Computed values

At the PW91 level, the Ti-W compound TiW (P4/mmm) (remark: doubtful: it includes the strain energy of another functional's geometry) shows a formation energy from the elements of 0.1 eV/atom.